DFT results

## Cs₃RbBr₄ in Cmmm, uniaxial strain ∥ [001]: +2%
r2SCAN results
lattice constant a: 10.09 Å
lattice constant b: 14.43 Å
lattice constant c: 5.206 Å
density: 3.523 g/cm³
mean distance to the nearest neighbour: 3.576 Å
shortest distance from Cs to its first shell of neighbours: 3.610 Å